When monoclinic indium tantalum iodide (InTaI6) [C2/m, #12] is calculated with r²SCAN+rVV10, the imaginary dielectric function ε2 (interband only) at 3 eV is 4.7 and the imaginary dielectric function ε2 (interband only) at 5 eV is 4.3.
We ran HSE06 hybrid DFT on orthorhombic LaPoI [Pmmn, #59] and found that its calculated minimum direct band gap is 2.22 eV, its calculated Eg (with SOC) is 1.50 eV and its calculated smallest same-k valence-to-conduction gap with SOC is 1.55 eV.
When orthorhombic thallium copper niobium sulfide (Tl2CuNbS4) [Fddd, #70] is calculated with r²SCAN+rVV10, the electric field gradient Vzz at Tl is 3.01 ×10²¹ V/m², the Tl quadrupolar asymmetry parameter ηQ is 0.29, the electric field gradient Vzz at Cu is -1.41 ×10²¹ V/m², the Cu quadrupolar asymmetry parameter ηQ is 0.76, the size of the Cu NMR quadrupolar coupling CQ is 7.48 MHz and the highest Cu NQR frequency is 4.08 MHz.
We ran r²SCAN+U on Co3Se4O10Cl2 [C2/m] and found that its shear modulus of elasticity is 24.3 GPa, its Young modulus is 61.5 GPa, its Poisson's ratio is 0.26, its mass density is 4.21 g/cm^3, its bulk modulus is 40.6 GPa and its AU is 0.66.
When monoclinic silver manganese platinum oxide (AgMnPtO6) [C2/c, #15] is calculated with HSE06 hybrid DFT, the calculated E_gap is 0.0 eV.
When tetragonal ordered BaHf0.5Zr0.5N2 [P4mm, #99] is calculated with r2SCAN meta-GGA, the bandgap (r2SCAN, SOC not included) is 1.57 eV.
We ran r²SCAN+rVV10 on monoclinic gold aluminum telluride (Au2AlTe3) [Cc, #9] and found that its partial DOS of Au 5d states at EF per eV and Au atom is 0.29, its partial DOS of Al 3p states at EF per eV and Al atom is 0.065, its partial DOS of Te 5s states at EF per eV and Te atom is 0.011 and its partial DOS of Te 5p states at EF per eV and Te atom is 0.57.
We ran HSE06 hybrid DFT on monoclinic Fe2P2O7 [C2/m, #12] and found that its maximum absolute local magnetic moment on Fe (atomic-sphere integration) is 3.49 μ_B.
We ran r2SCAN meta-GGA on orthorhombic Sr-Fe-Sn compound SrFe2Sn2 [Pmmn, #59] and found that its N(EF) with SOC is 0.57 per eV per atom.
When cubic Mg-Rh-Bi compound MgRh2Bi [Fm-3m, #225] is calculated with r2SCAN meta-GGA, the site-resolved magnetic moment (Rh) is 0.43 μ_B.
When tetragonal Sr-Pd-Zn-Ga compound Sr2Pd4Zn3Ga [P-4m2, #115] is calculated with r2SCAN meta-GGA, the real part of the dielectric constant at a wavelength of 633 nm is -12 and the imaginary relative permittivity (2nk) at 633 nm is 13.
When trigonal strontium tin germanide (SrSnGe) [P3m1, #156] is calculated with r2SCAN meta-GGA, the V/N is 29 Å³/atom.
When trigonal Sr-Mg-Al compound Sr2Mg12Al7 [P-3, #147] is calculated with r2SCAN meta-GGA, the Mg–Al nearest-neighbor distance is 2.87 Å and the Sr–Al nearest-neighbor distance is 3.35 Å.
We ran r2SCAN meta-GGA on hexagonal Sc-Rh-Bi compound Sc6RhBi2 [P-62m, #189] and found that its CIELAB lightness L* is 68, its CIELAB a* (+ red, − green) is 5, its b* value is -4 and its CIELAB chroma is 6.
When cubic nickel telluride (Ni3Te4) [Fd-3m, #227] is calculated with r2SCAN meta-GGA, the Ni–Te nearest-neighbor distance is 2.46 Å.
When monoclinic ordered Na1.5Li0.5ThS3 [C2/m, #12] is calculated with r2SCAN meta-GGA, the V/N is 24 Å³/atom.
We ran r2SCAN meta-GGA on monoclinic Ba-Zn-Ga compound Ba2ZnGa2 [C2/m, #12] and found that its formation energy from the elements is -0.4 eV per atom.
When monoclinic thallium yttrium uranium selenide (Tl3YU2Se6) [C2/m, #12] is calculated with r²SCAN+rVV10, the Y–Se nearest-neighbor distance is 2.88 Å, the U–Se nearest-neighbor distance is 2.94 Å and the Tl–Se nearest-neighbor distance is 3.29 Å.
When trigonal strontium copper palladium fluoride (SrCuPdF6) [P312, #149] is calculated with r2SCAN meta-GGA, the in-plane electron effective mass m*ab is 38 m_e and the me*[001] is 45 m_e.
When hexagonal vanadium platinum nitride (V2PtN) [P63/mmc, #194] is calculated with r2SCAN meta-GGA, the V 3d orbital occupancy per atom is 3.7, the occupied V 3d band centre relative to EF is -2.85 eV, the Pt 5d orbital occupancy per atom is 8.9, the occupied Pt 5d band centre relative to EF is -3.92 eV, the N 2p orbital occupancy per atom is 4.1 and the occupied N 2p band centre relative to EF is -6.80 eV.
We ran r2SCAN meta-GGA on orthorhombic Gd-Au-Zn compound GdAuZn2 [Cmcm, #63] and found that its partial DOS of Gd 5d states at EF per eV and Gd atom is 1.26, its partial DOS of Gd 4f states at EF per eV and Gd atom is 0.063, its partial DOS of Au 5d states at EF per eV and Au atom is 0.077 and its partial DOS of Zn 3d states at EF per eV and Zn atom is 0.011.
When La2CuNiO6 [R-3] is calculated with r²SCAN+U, the Ni–O nearest-neighbor distance is 1.91 Å, the Cu–O nearest-neighbor distance is 1.99 Å and the La–O nearest-neighbor distance is 2.45 Å.
When orthorhombic magnesium zinc rhodium oxide (MgZnRhO4) [Imma, #74] is calculated with HSE06 hybrid DFT, the calculated E_gap is 1.6 eV.
We ran r2SCAN meta-GGA on ScTaO4 [P21/c] and found that its shear modulus of elasticity is 107 GPa, its Young modulus is 275 GPa, its Poisson's ratio is 0.28, its mass density is 6.76 g/cm^3, its bulk modulus is 211 GPa and its AU is 1.6.